Compound; Case; Method; Remark; IR band intensity per simulation cell (electric field along the surface normal) [km/mol]
α-cristobalite SiO2(101) slab bearing 4.9 single silanols (≡Si-OH) per square nanometer of surface; "band of the C-C stretch of CH2 bonded to C and Si (mixed with the C-C stretch of CH3 bonded to C; rock of CH3 bonded to C; one mode per cell) at the reacting site after the step O-H* + Si(nPr)Cl3 → O-Si(nPr)Cl2* + HCl, simulation cell of 1.6 nm²"; PBEsol; "not checked against measurements; the product may have lower forms"; 0.0